[harmonic transition-state theory on RPBE//rev-vdW-DF2] cyclo[C(CH₃)(SiH)CHCHCHCH]* → (MeCp)* + SiH* on the Si-terminated HfSi(210) surface (axes b < c < a): 200 °C forward rate constant, log10(k/s⁻¹) = 7.2, 300 °C forward rate constant, log10(k/s⁻¹) = 8.3, 400 °C forward rate constant, log10(k/s⁻¹) = 9.0, log10 of the reverse rate constant in s⁻¹ at 300 °C, per site at unit coverages = 4.4